- ZrSe2Br2 in P-1, sheet, 1 layer: HSE06+D3 electron affinity (EA) 4.15 eV
- BiRhBr6, neutral Rh vacancy in a sheet, supercell size: 32 atoms: r2SCAN electron affinity (EA) 6.76 eV
- MgHg3S3Se in R3m, (11-20) surface, 4.2 Å film: PBEsol electron affinity (EA) 4.08 eV
- Sr3Si2As4 in C2/c, (001) surface, 12.4 Å film: PBEsol electron affinity (EA) 3.31 eV
- Sc2As2STe5, sheet: r2SCAN (remark: doubtful) electron affinity (EA) 4.54 eV
- NbS2H in R3m, two-dimensional structure, layer number N = 1: r2SCAN electron affinity (EA) 4.26 eV
- ScBr3 (scandium bromide), Se incorporated on the Br sublattice in a sheet, 4.17% Se substitution: sX-LDA electron affinity (EA) 5.91 eV
- K2SrZn2S4 in C2/m, (010) surface plane, t_film = 8.0 Å: r2SCAN+D3(BJ)-ATM electron affinity (EA) 2.38 eV